Calculated properties

vdW-DF2 run on CoNiGeSi (010) surface (Pmc2_1, No. 26), film thickness 17.5 Å finished: E_vac − EF = 4.20 eV
PET-OMAD-S (machine-learned potential) run on tetragonal WSi2 (I4/mmm), (110) surface, 11.4 Å film finished: surface energy = 2.23 J m⁻²
MS2 run on Nb4CN (P2_1/m, No. 11) (remark: doubtful: it includes the strain energy of another functional's geometry) finished: ΔEf = -0.71 eV atom⁻¹
GGA-PBEsol run on aluminum indium antimonide (Al3InSb4) (P-43m, No. 215), neutral vacant In site, supercell size: 32 atoms (remark: doubtful) finished: cell spin magnetic moment = 0.053 μB, largest single-site spin moment (m_max) = 0.002 μB
GGA-PBEsol run on GeSi3 (Pmn2_1, No. 31), neutral interstitial Si, 32-atom supercell at +1.5% equibiaxial strain parallel to (001), Si-rich growth conditions finished: E_form = 3.20 eV
HSE06@PBE run on Ge3STe2 (010) surface (Cm, No. 8), film thickness 8.1 Å finished: VBM depth below vacuum = 4.98 eV
GGA-PBEsol run on anatase (titania), Ga dopant on a Ti site, on 1 of 10 sublattice sites finished: substitution energy = 6.04 eV
PBE+D3(BJ) run on WMoSSe3 (Cm, No. 8), 2D slab, layer number N = 1 finished: calculated band-gap energy = 1.53 eV
PET-OMat-S (machine-learned potential) run on lanthanum scandium hydride (LaScH4) (R-3m, No. 166), neutral vacant H site (4-fold site), 24-atom simulation cell, with respect to the elemental phases finished: E_form = 1.22 eV
GGA-PBEsol run on anti-Ruddlesden–Popper Ca4As2O (100) surface (I4/mmm, No. 139), film thickness 11.2 Å finished: average nearest-neighbor distance ⟨dNN⟩ = 2.536 angstrom, slab thickness between the outermost nuclei = 9.489 angstrom, shortest nearest-neighbor distance = 2.250 angstrom
GGA-PBEsol run on Fe-Co compound FeCo (Pm-3m, No. 221), (110)-oriented surface, film thickness 11.9 Å finished: E_vac − EF = 4.97 eV
GGA-PBE run on InGa2AlO6 (R3), neutral In vacancy, 40-atom cell finished: mean radial displacement of the defect's first coordination shell (positive outward) = 0.114 angstrom, maximum host-atom displacement Δr_max = 0.214 angstrom
optB86b-vdW run on CaCl2-type germanium oxide, neutral vacant Ge site, biaxial ε∥ = -1% on (100), 24 atoms/cell (remark: doubtful: the moment doesn't fit the electron count, so bands are partly filled on this k-mesh) finished: cell spin magnetic moment = 3.659 μB, largest single-site spin moment (m_max) = 0.470 μB
r2SCAN+rVV10 run on lithium platinum boride (Li2Pt3B) (P4_332, No. 212), (001)-oriented surface, film thickness 8.4 Å finished: E_vac − EF = 4.50 eV
PET-OMat-S (machine-learned potential) run on scandium indium nitride (ScInN2) (C2/m, No. 12) finished: VRH shear modulus G = 104.2 GPa, E_Hill = 261.6 GPa
GGA-PBEsol run on pyrolusite (manganese(IV) oxide), (100)-oriented surface, film thickness 4.5 Å (remark: not the ground state) finished: VBM depth below vacuum = 6.66 eV